DFT results

PBEsol+DMFT predicts that RhLaTe in F4̄3m (cell parameters taken from ScRhTe) has a maximum long-time d-shell magnetic moment in the paramagnetic phase of 0.035 μ_B and a largest equal-time local magnetic moment of any d shell of 1.122 μ_B.

PBEsol gives SrPbFeNbO6 in F-43m (remark: not the ground state) a D(E) averaged from about 0.4 eV below to about 0.4 eV above E_F of 0.227 states/eV per atom and a highest Gamma-point phonon wavenumber of the calculated cell of 746.8 cm^-1.

PBEsol gives NbGaMg₄O₈ in F4̄3m a bulk modulus B_0 of 154 GPa.

HSE06 predicts that CdAg₂SiS₄ in Pmn2₁ has a cell volume per atom of 23 Å3/atom.